Calculated properties

## the gas-phase silylation YCl3 + SiHCl3 → Y(SiCl3)Cl2 + HCl
ωB97X-D3(BJ) results
distance between the newly bonded H and Cl atoms in the second product: 1.28 Å
Mayer bond order between the newly bonded H and Cl atoms in the second product: 0.99

## product complex for the gas-phase protonolysis reaction WH3(O)Cl + H2 → WH4(O) + HCl, S = 0
ωB97X-D3(BJ) results
H–Cl distance (bond formed in the reaction): 1.29 Å
Mayer bond order (MBO) of the H–Cl bond created during the reaction: 0.94

## entrance-channel complex of the gas-phase Ta(CH3)3Cl2 + HCOOH → Ta(HCOO)(CH3)3Cl + HCl protolysis, S = 0
ωB97X-D3(BJ) results
H–Cl distance (bond formed in the reaction): 2.14 Å
Mayer bond order (MBO) of the H–Cl bond created during the reaction: 0.12

## entrance-channel complex of the gas-phase WO(CH3O)Cl3 + CH3OH → WO(CH3O)2Cl2 + HCl protolysis, S = 0
ωB97X-D3(BJ) results
H–Cl distance (bond formed in the reaction): 2.49 Å
Mayer bond order (MBO) of the H–Cl bond created during the reaction: 0.02

## gas-phase complex formed between Ta(CH3)3Cl2 and CH3C(O)OH before protolysis releases HCl and leaves Ta(CH3C(O)O)(CH3)3Cl, S = 0
ωB97X-D3(BJ) results
H–Cl distance (bond formed in the reaction): 2.13 Å
Mayer bond order (MBO) of the H–Cl bond created during the reaction: 0.13